Simulation summary

## aqueous F⁻/NH4⁺ cleavage of the Ge–Ge bond in Ge(OH)3–GeH3, a cluster model for germanium, 3 further explicit waters, etchant at 1 mol/L, its parts already together, associative path
ωB97M-V/SMD//B3LYP-D4 results
remark: this method missed its lab check
G_rel of the product complex (25 °C, reference: infinitely separated reactants): 45.5 kJ/mol

## amorphous In-Zn oxide (In:Zn = 5:1), Zn atom (bonded to 4 O; 2.34 Å from the defect) at interstitial H (charge +1; as a hydroxyl; nearest metals Zn at 2.3 Å, Zn at 2.3 Å, In at 2.5 Å, In at 2.6 Å and In at 2.7 Å)
HSE06 on r²SCAN geometries results
remark: such values missed their lab check; a learned potential made the glass
⁶⁷Zn quadrupolar coupling constant C_Q: 17.2 MHz

## hydroxylated m-HfO2(-111) (2.3 terminal OH, 2.3 bridging OH and 2.3 H2O per nm²), reaction O-H* + Ta(NMe2)5 → O-Ta(NMe2)4* + HNMe2 (first ligand exchange), 1.31 nm² cell
HSE06-D3(BJ)//r²SCAN+rVV10 results
remark: not checked against measurements
ΔE_ads before reaction (negative if bound): -1.14 eV
reaction energy from separated reactants to separated products: -0.84 eV
reaction energy at the most stable site found, from separated reactants to separated products: -1.68 eV
product-complex energy relative to the separated reactants (products adsorbed, not yet desorbed): -1.43 eV
product desorption energy: 0.58 eV

## Si-alloyed polar Pca2₁ Hf0.75Zr0.25O2 with Si on 6.25% of cation sites, stress-free, one quasi-random Hf23Zr7Si2O64 cell, single domain, axis 1 the long one and 3 along the polarization as counted from fluorite
LDA results
remark: not checked against measurements
e33: -1.91 C/m²
e31: -1.96 C/m²
e32: -1.63 C/m²
e15: -0.44 C/m²
e24: 1.07 C/m²

## gallium nitride, Sn_{Ga}–Cd_{Ga} complex, in its lowest form at each charge
HSE results
remark: not checked against measurements
relaxation volume in charge state 0: 14.7 Å^3
dE_f/dε for biaxial strain in the (001) plane, tension positive, q = 0: -287 meV/%
lowest slope of formation energy vs. tensile strain among defect orientations, uniaxial stress along [100], charge 0: -100 meV/%
strain derivative of the defect formation energy for uniaxial stress along [100] (tensile strain positive), charge state 0, maximum over defect orientations: -96 meV/%

## N vacancy near the heterointerface of Al0.5Ga0.5N grown pseudomorphically on GaN(0001), 0.9 Å into the GaN from interface 2, the N face, (000-1), of GaN against Al0.5Ga0.5N, at a site bonded to 1 Al + 3 Ga
HSE results
remark: one site in one model; this method missed its lab check
thermodynamic charge transition level ε(+3/+1) referenced to the GaN valence band maximum: 0.54 eV
(+3/+1) charge transition level below the CBM of GaN: 2.67 eV
thermodynamic charge transition level ε(+3/+1) referenced to the Al0.5Ga0.5N valence band maximum: 0.87 eV
(+3/+1) charge transition level below the CBM of Al0.5Ga0.5N: 3.28 eV
thermodynamic charge transition level ε(+1/0) referenced to the GaN valence band maximum: 3.20 eV
(+1/0) charge transition level below the CBM of GaN: 0.01 eV

## amorphous In-Ga-Zn-O (In:Ga:Zn = 2:3:1), O atom (bonded to 2 Ga and 1 Zn; 3.56 Å from the defect) at an O vacancy holding one H (charge +1; as H on metal; the missing O was bonded to 2 Ga and 1 Zn; nearest metals Ga at 1.7 Å, Zn at 2.2 Å, Ga at 2.2 Å, Zn at 2.8 Å and Ga at 3.2 Å)
r²SCAN results
remark: such values missed their lab check; a learned potential made the glass; includes a lasting rearrangement of the glass
C_Q (e²qQ/h) of ¹⁷O: 5.34 MHz
EFG asymmetry parameter η: 0.60

## amorphous In-Ga-Zn-O (In:Ga:Zn = 3:1:1), In atom (bonded to 4 O; to 5 O without the defect; 2.46 Å from the defect) at an O vacancy holding two H (charge +2; as one H on metal and a hydroxyl; the missing O was bonded to 4 In; nearest metals In at 2.1 Å, In at 2.5 Å, In at 2.6 Å, In at 3.1 Å and In at 3.7 Å)
r²SCAN results
remark: such values missed their lab check, which had only other elements; a learned potential made the glass
C_Q(¹¹⁵In): -279 MHz
EFG asymmetry parameter η: 0.83